Calculated properties

Compound & Space group & Method & Result \\
\hline
Ni4PdIn & F-43m & r2SCAN meta-GGA & nearest neighbours (Ni–Ni) 2.37 Å; nearest neighbours (Ni–In) 2.79 Å; nearest neighbours (Ni–Pd) 2.79 Å \\
LaAuAl & Pnma & r2SCAN meta-GGA & unscreened plasma energy of free electrons 3.10 eV; least unscreened plasma energy over polarisations 2.86 eV; lowest plasmon 12.75 eV; sunlight absorbed by an opaque piece 42 %; daylight through a 10 nm film 25 %; width of hyperbolic range 0.00 eV \\
HfTiSbAs & P-3m1 & r2SCAN meta-GGA & plasma frequency 2.32 eV; rms Fermi velocity 3.55 ×10⁵ m/s; resistivity times mean free path 35.1 ×10⁻¹⁶ Ω m²; lowest plasma frequency 1.93 eV; highest plasma frequency 2.50 eV; resistivity times mean free path along best axis 30.5 ×10⁻¹⁶ Ω m² \\
Ba$_4$Bi$_3$FeO$_{12}$ & Im-3m & HSE06 hybrid DFT & calculated band gap 0.00 eV \\